Computed values

When cubic cesium silver antimony bromide is calculated with r²SCAN, the average volume per atom is 35 A^3/atom.
When PdYSb (space group F4̄3m) (in the YNiSb lattice) is calculated with GGA-PBEsol, the shear modulus (VRH average) is 64.52 GPa, the Young's modulus E in the Hill approximation is 170.9 GPa, the elastic stiffness c11 is 247.9 GPa, the elastic stiffness c12 is 119.9 GPa and the elastic stiffness c44 is 64.87 GPa.
When Zn₂SeTe (space group R3m) ([0001] axis strained uniaxially by +3%) is calculated with GGA-PBE, the calculated minimum direct band gap is 0.431 eV. Measurements on unstrained ZnSe0.5Te0.5 (alloy, F-43m) find a band gap of 2.3 eV.
We ran LDA on nickel phosphorus trisulfide (space group C2/m) (-0.5% isotropic strain within the (001) plane) and found that its net magnetization is 0.0 μ_B/atom.
When GaInNSb (space group R3m) is calculated with PBEsol+D3(BJ) (remark: doubtful), the Fermi-surface average of v_F is 4.103 10⁵ m/s.
We ran GGA-PBEsol on cubic rubidium hexafluoromanganate(IV) (+1.6% isotropic strain within the (111) plane) and found that its maximum local spin moment is 2.694 Bohr magnetons, its E_strained − E_unstrained is 0.430 meV/atom and its mean in-plane stress (negative in compression) is 0.493 GPa.
We ran GGA-PBE on ZrSiC2 (space group P63mc) (+1.5% biaxial strain in the (0001) plane) and found that its ε_⊥ (normal to the (0001) plane) is -0.789 %.
We ran GGA-PBEsol on platinum diarsenide (space group Pa3̄) and found that its lowest zone-centre optic mode frequency (negative when imaginary) is 101.1 cm-1.
When PtPdSi₂ (space group P2₁/m) ([010] axis strained uniaxially by -1.5%) is calculated with PET-OMat-S (machine-learned potential), the average volume per atom is 15 A^3/atom.
When GaCoLi₂F₇ (space group Imma) is calculated with PBE+U, the maximum local spin moment is 2.790 Bohr magnetons.
We ran vdW-DF on romarchite (tin monoxide) (input structure: Cmce, No. 64) and found that its heat of formation is -1.4 eV atom⁻¹. Experimentally, it has a formation enthalpy of -286 kJ/mol, or -1.48 eV/atom (tetragonal).
When SnGeN₂ (space group Ima2) (-0.75% isotropic strain within the (001) plane) is calculated with PBE0@PBE, the calculated minimum direct band gap is 2.752 eV.
We ran GGA-PBE on akimotoite (magnesium metasilicate) (remark: doubtful) and found that its extraordinary minus ordinary refractive index is -0.036. Experimentally, MgSiO3 (enstatite (orthorhombic), Pbca) has a size of the birefringence of 0.009.
We ran PET-OMat-S (machine-learned potential) on titanium dioxide (space group Pnma) (-1.5% isotropic strain within the (001) plane) and found that its E_strained − E_unstrained is 0.842 meV/atom and its mean in-plane stress (negative in compression) is -0.532 GPa.
When Al₉WTi₂ (space group P4/mmm) ([001] axis strained uniaxially by -2.4%) is calculated with GGA-PBEsol, the length of lattice vector a is 3.993 Å, the cell parameter along the c axis is 11.41 Å, the calculated density is 4.768 g/cm3, the mean nearest-neighbour (NN) spacing is 2.738 Å, the shortest bond length from Al to its first coordination sphere is 2.710 Å and the d_max from Al to its first coordination shell is 2.824 Å.
We ran PBEsol0 on V₄SrCs₂O₁₂ (space group P4/mmm) and found that its calculated VBM–CBM gap is 4.8 eV.
We ran GGA-PBEsol on CdPbSSe (space group P4/mmm) and found that its density of states within about 0.2 eV of the Fermi energy is 0.154 states/eV per atom and its Fermi-surface average of v_F is 6.808 10⁵ m/s.
We ran GGA-PBE on NbWV2O8 (space group P2/m) (+2% uniaxial strain along [100], other dimensions held) and found that its mean nearest-neighbour (NN) spacing is 1.982 Å, its shortest bond length from V to its first coordination sphere is 1.968 Å and its d_max from V to its first coordination shell is 2.052 Å.
We ran MACE-MPA-0 (machine-learned potential) on Sn₂SrCaO₆ (space group P4/mmm) (remark: without LO-TO splitting) and found that its highest-frequency Γ mode without LO–TO splitting is 773 cm-1.
When Co3Zn3As2 (space group Pmm2) is calculated with GGA-PBEsol, the average volume per atom is 14 A^3/atom.
We ran GGA-PBEsol on a 2D sheet of TiSeTe and found that its WF is 5.2 eV.
We ran PET-OMat-S (machine-learned potential) on cadmium oxide (space group Fm3̄m) ([110] axis strained uniaxially by -0.8%) and found that its E_strained − E_unstrained is 0.327 meV/atom and its σ_uniaxial (tensile > 0) is -0.945 GPa.
When Nb₂S₅ (space group C2/m) is calculated with GGA-PBE, the total density of states (TDOS) at E_F is 0.025 states/eV per atom, the shear modulus (VRH average) is 12.03 GPa and the Young's modulus E in the Hill approximation is 31.39 GPa.
When AlTi₄C₂As (space group P6̄m2) ([11̄00] axis strained uniaxially by +3%) is calculated with GGA-PBEsol, the density of states within about 0.2 eV of the Fermi energy is 0.496 states/eV per atom, the E_strained − E_unstrained is 6.102 meV/atom and the σ_uniaxial (tensile > 0) is 5.126 GPa.